hydroxylated rutile SnO2(110), with 4.7 terminal OH and 4.7 bridging OH per nm², surface Sn atom (bonded to 5 O, and to O of the adsorbate; 1.9 Å below the adsorbate-free surface's top heavy atom) beside the adsorbed product of the step OH* + HCOOH → O2CH* + H2O, coverage 0.78 per nm²; PBEsol ΔSCF on r2SCAN+rVV10 geometries (remark: its lab check passed, but had no case like this; the product may have lower forms); XPS chemical shift of Sn 3d5/2 from the substrate component: 0.27 eV
Sn diffusion along the coincidence interface of Cu(111) with O-terminated α-quartz SiO2(0001), matched at 4:1 surface cells, rotated by 0°, SiO2 strained by 2.8% and 2.8%; PBEsol (remark: the same calculation in r2SCAN missed its lab check; an idealized interface); diffusion barrier of the Sn_CuV_Cu pair along [-101]: 1.64 eV; diffusion barrier of the Sn_CuV_Cu pair along [1-21]: 1.64 eV; migration energy of the Sn interstitial or interstitialcy along [-101]: 1.08 eV; migration energy of the Sn interstitial or interstitialcy along [1-21]: 1.08 eV
adsorbate-free AlN(10-10), ordered monolayer of the phosphonic acid C12H11O3P (R-PO(OH)2 → RPO3H* + H*, R = biphenyl-4-yl, H* on a surface anion); BEEF-vdW on rev-vdW-DF2 geometries (remark: not checked against measurements; a small difference, which magnifies errors; at one density or more, protons moved, so the layer isn't quite the equation's product); incremental reaction energy per added molecule (2.59 → 3.24 nm⁻², negative if exothermic): -7.6 eV
Al(CH3CH(CH2)CH3)2(dmap) adsorbed on Al-terminated Ni2Al3(10-11), dmap: 1-dimethylamino-2-propoxide; rev-vdW-DF2; ΔZPVE on adsorption: -0.02 eV; Bader charge on the adsorbate (net): -0.66 e; work function shift on adsorption at 1 adsorbate per 1.93 nm²: -0.52 eV; top harmonic vibrational frequency of the adsorbed species: 3028 cm-1
rhombohedral LaAlO3 (R-3c), Mg on Al's site next to interstitial H, in its lowest form at each charge; HSE06 (remark: not checked against measurements); trap level E_t − E_v (0/2−): 4.47 eV
amorphous ternary oxide containing indium and zinc in a mole ratio of 1 to 5, Zn atom (bonded to 4 O; 3.29 Å from the defect) at an O vacancy with one H 4.0 Å away (charge -1; as H on metal; the missing O was bonded to 4 Zn; the metals nearest to the vacant site are In at 1.9 Å, Zn at 2.0 Å, Zn at 2.0 Å, Zn at 2.0 Å and In at 3.2 Å); HSE06 on r2SCAN geometries (remark: such values missed their lab check; a learned potential made the glass; it may ionize in a larger cell; metals trap two of the electrons, and in HSE06 such forms are almost never as stable as charge +1; the sign means little, as η is near 1); electric quadrupole interaction constant C_Q(⁶⁷Zn): 16.0 MHz
HZO (Pc), O vacancy defect paired with a substitutional Sc impurity at the Hf site, O position, neighbour shell 2 Hf + 2 Zr averaging 2.19 Å, spin moment 0 μB at q = -1, 1 μB at q = -2; HISS (remark: the pair isn't bound at some charges; the host also self-traps holes; such values missed their lab check); vertical emission energy for radiative capture of a hole by the defect in charge state -2: 5.18 eV
OH-terminated amorphous Ta2O5 (4.7 OH/nm²), reaction O-H* + O-AlMeCl* → (O)2AlCl* + CH4 (later ligand exchange; following O-H* + AlMe2Cl → O-AlMeCl* + CH4; the grafted Al is bonded to one O and two OH of the surface), 1.27 nm² surface cell; transition-state theory on HSE06-D3(BJ)//r2SCAN+rVV10 (remark: r2SCAN+rVV10 missed its lab check on barriers; one patch of a glass that a learned potential made); log10(k/s⁻¹) at 100 °C: 2.5; log10(k/s⁻¹) at 200 °C: 4.5; log10(k/s⁻¹) at 300 °C: 5.8; log10(k/s⁻¹) at 400 °C: 6.7
InAlP2 (indium aluminum phosphide) (P-4m2), substitutional Ni impurity at the Al site; r2SCAN with HSE06 band edges (remark: this method missed its lab check); most positive thermodynamically stable charge state: 1 e; lowest stable charge state: -2 e
interstitial H near the interface of SiO2 on Si(001), 2.7 Å into the amorphous SiO2 from interface 1, bonded to 1 O at charge +1, bonded to 1 Si at charge -1; HSE06 (remark: one site in one model; its depth differs with its charge; this method missed its lab check; includes rebonding); configuration-coordinate difference ΔQ between the +1 and -1 charge states: 7.4 amu^½ Å
4H-silicon carbide (P63mc), O in an interstitial position paired with a substitutional Mg impurity at the Si site, 4H polytype, quasi-cubic silicon site, -1 charge state, spin-1/2, approximately Cs symmetry; HSE06; sum of C atomic spin populations: 0.83 electrons; sum of Mg atomic spin populations: 0.02 electrons; sum of O atomic spin populations: 0.09 electrons; sum of Si atomic spin populations: 0.06 electrons
transition state of the gas-phase abstraction Cu(acac)2 + NH2 → Cu(CH3C(O)CHC(CH2)O)(acac) + NH3, triplet path; acac: acetylacetonate; ωB97X-D3(BJ); length of the C-H bond being cleaved: 1.30 Å; Mayer bond index of the breaking C···H bond: 0.57; r_N–H (forming bond): 1.29 Å; Mayer's bond order for the nascent nitrogen-hydrogen bond: 0.50
cubic scandium oxide (Ia-3), substitutional Rh impurity at the Sc site, site 8a, first shell 6 × O at 2.12 Å on average, in the dopant's best-case growth limit, with Rh at 0 eV and Sc at -7.41 eV versus their elemental reference phases; r2SCAN with HSE06 band edges (remark: an unsure finite-size correction; not checked against measurements); E_f(q = -4, E_F = E_VBM): 19.04 eV
aqueous-phase silicon–nitrogen bond hydrolysis assisted by NH3 in silicon nitride modeled as the Si(NHSiH3)(NH2)2-NH2 cluster, extra explicit waters: 3, etchant: 1 M, mechanism: associative; ωB97M-V/C-PCM//B3LYP-D4 (remark: this method missed its lab check; ωB97M-V's Si-N barriers are far below those from measured etch rates); largest free energy barrier at 25 °C measured from the reactants or any preceding minimum: 78.6 kJ mol⁻¹; log10 of the per-bond transition state theory rate in s⁻¹ at 25 °C in 1 M etchant: -1.0
fluorinated monoclinic HfO2(-111), with 18.3 F per nm², surface F atom (bonded to 2 Hf; 3.1 Å below the adsorbate-free surface's top heavy atom) beside intact adsorbed TaCl5, coverage 0.76 per nm²; HSE06 ΔSCF on r2SCAN+rVV10 geometries (remark: its lab check passed, but had no case like this; the surface is metastable, as it has a lower form; partly dissociated, with a bond stretched by over 18%; a bond of the surface opens); BE(F 1s) relative to E_vac of the surface prior to adsorption (single-line experimental calibration): 693.44 eV
sphalerite (zinc sulfide), vacancy-mediated Mg diffusion on the Zn sublattice, path: the lowest for long-range travel, charge -2; r2SCAN (remark: not checked against measurements); barrier height for migration: 1.32 eV
COOH adsorbed on the Rh(111) surface with 1.9 preadsorbed acetylacetonate ligands per nm², 1.57 nm² cell, acac: acetylacetonate; RPBE//rev-vdW-DF2 (remark: the same calculation in rev-vdW-DF2 missed its lab check on clean surfaces); ΔE_f (vs. H2O(g), CH4(g), H2(g)): 1.89 eV
gallium nitride, Ga vacancy defect paired with a substitutional Be impurity at the Ga site, q = -1, S = 3/2, approximately C1 symmetry; PBEsol on HSE06 geometries; sum of Be atomic spin populations: 0.00 electrons; sum of Ga atomic spin populations: 0.02 electrons; sum of N atomic spin populations: 2.98 electrons
monoclinic As2Se3 (P21/c), interstitial Co; r2SCAN+rVV10 with HSE06 band edges (remark: a lower state may be missing; a further charge may be stable; a charge may not be stable); lowest stable charge state: -2 e
hydrogen interstitial (H_i) in amorphous Sn-Zn oxide with Sn:Zn = 1:1, realization no. 2 of the 155-atom cell, electron chemical potential at the CBM, atomic reference ½H2; r2SCAN (remark: a learned potential made the glass; the activation energy is too high, to judge by measurements on In-Ga-Zn oxides); ΔE_f(min) + ΔE_m(long-range) for charge state +1: -0.27 eV
ruthenium at the Σ5 [001](310) symmetrical tilt grain boundary in fcc iridium, sitting substitutionally on Ir positions, solute excess counted as 4.28 solute atoms per nm²; r2SCAN + Landauer transport (remark: this method missed its lab check on pure metals' clean boundaries; may not be converged); solute-induced increase in specific grain boundary resistance: 0.048 fΩ m²; ASR (area-specific resistance): 0.837 fΩ m²; average electron reflection coefficient: 63.1 %; Landauer G/A: 0.7539 ×10¹⁵ S/m²
aqueous conversion of [Zn(C6H6NO6)(H2O)2]⁻ (octahedral, singlet, ligand bound by 1 amine N and 3 carboxyl O) to [Zn(C6H6NO6)(H2O)]⁻ (trigonal bipyramidal, singlet, ligand bound by 1 amine N and 3 carboxyl O), balanced by liquid water; ligand, in any protonation state: nitrilotriacetate; ωB97M-V/SMD//B3LYP-D4 with 12 explicit outer waters and a learned potential's vibrations (remark: not checked against measurements; unsure by about 10 kJ/mol); standard free energy change ΔG° at 25 °C: 11.0 kJ mol⁻¹
Bi_W substitutional defect in amorphous WSi2, avg. over sites; PBEsol on r2SCAN geometries (remark: not checked against measurements; a learned potential made the glass; some hops don't start from their lowest state; some hops differ from the host atom's; other atoms move most in some hops; some hops end in hardly any well; sites were chosen for an easy hop of the host's atom); ΔQ relative to W self-diffusion (ΔE_m − E_b, vacancy mechanism, E_b > 0 for attraction): -2.59 eV
intermediate 2 of the aqueous Si(OH)2F-OSiH3 + HF reaction (Si-O bond breaking, cluster model of SiO2), 4 further explicit waters, etchant at 1 mol/L, associative path; at this point: adduct; ωB97M-V/SMD//B3LYP-D4; Si-O Wiberg bond order (bond to the leaving group): 0.37; IAO-derived charge of the silicon center: 1.98 e; leaving-oxygen IAO charge: -0.85 e
amorphous In-Ga-Zn oxide (In:Ga:Zn = 4:1:1), In atom (bonded to 7 O at 2.09 to 2.50 Å), defect-free, quenched sample 6; r2SCAN with semicore states (remark: such values missed their lab check, which had only other elements; a learned potential made the glass); quadrupole coupling constant C_Q of ¹¹⁵In: -250 MHz
monoclinic ZrO2 (P21/c), Ge on Zr's site next to Y on Zr's site, charge -1, atom: O with 1 Ge at 1.85 Å, 1 Zr at 2.15 Å and 1 Y at 2.29 Å, 1.8 Å from the defect; HSE06 ΔSCF on r2SCAN geometries (remark: such values missed their lab check); O 1s core-level shift relative to the same site in the perfect crystal: -0.18 eV; ΔE_B(O 1s) relative to the perfect-crystal O site average: -0.43 eV
Si-H bond cleavage in Si(OSiH3)2(SiH3)-H (cluster model of Si native oxide) by aqueous NH2O⁻, extra explicit waters: 3, etchant: 1 M, mechanism: associative; ωB97M-V/C-PCM//B3LYP-D4 (remark: this method missed its lab check; no saddle was found, so a constrained structure stands in for it); G(TS1) − G(separated reactants) for Si–O formation at 25 °C: 32.5 kJ mol⁻¹
near-interface N_O in the SiO2/Si3N4 system, a-SiO2 side, 1.4 Å from interface 2, site with 2 Si nearest neighbors; HSE06 (remark: one site in one model; this method missed its lab check; includes rebonding); Franck–Condon (vertical) transition level from charge +1 to 0, above E_v of a-Si3N4: 4.33 eV; E_relax after vertical transition (+1 → 0): 4.11 eV; configuration-coordinate difference ΔQ between the +1 and 0 charge states: 9.7 amu^½ Å
amorphous ternary oxide containing indium and gallium in a mole ratio of 1 to 2, O atom (bonded to 2 In and 1 Ga; 3.89 Å from the defect) at an O vacancy (charge 0; the missing O was bonded to 3 Ga; nearest metals Ga at 1.5 Å, In at 2.2 Å, Ga at 2.8 Å, Ga at 2.9 Å and Ga at 3.4 Å); HSE06 on r2SCAN geometries (remark: such values missed their lab check; a learned potential made the glass); ¹⁷O C_Q: 6.17 MHz
N on O's site near the interface of amorphous Al2O3 on amorphous InGa3Zn2O8, 1.2 Å into the amorphous Al2O3 from interface 1, at a site bonded to 2 Al + 1 Ga, Fermi level at the VBM of amorphous InGa3Zn2O8, against N2 molecules and O2 molecules; HSE06 (remark: one site in one model; not checked against measurements); formation energy, charge state 0: 4.98 eV; formation energy, charge state -1: 6.98 eV
Si3Ge (P-4m2) with Pb on 4.17% of the Si sites (1.5×10²¹ cm⁻³), ordered alloy, periodic array of neutral dopants, site beside 2 Si and 2 Ge, at the undoped r2SCAN lattice, site symmetry mm2, no spin-orbit coupling; HSE06 on r2SCAN geometries (remark: not checked against measurements; another form is close in energy, and other methods may prefer it); Γ→Z conduction valley energy at fraction 0.33 relative to the conduction band edge (undoped host): 0.180 eV; change upon doping in the energy offset from the CBM of the conduction valley at fractional position 0.33 on the path from Γ to Z: -0.017 eV
hydroxylated α-Al2O3(0001) termination with 15.3 μ-OH/nm², C atom (in C4H12NSi; bonded to 3 H and N; one of 2 alike) of the adsorbed product of the step O-H* + SiMe2(NMe2)2 → O-SiMe2(NMe2)* + HNMe2, 0.73 nm⁻² coverage; r2SCAN ΔSCF on r2SCAN+rVV10 geometries (remark: not checked against measurements; the product may have lower forms); initial-state component of the C 1s chemical shift with respect to C with one N and 3 H neighbours in bis(dimethylamino)dimethylsilane vapour: -0.10 eV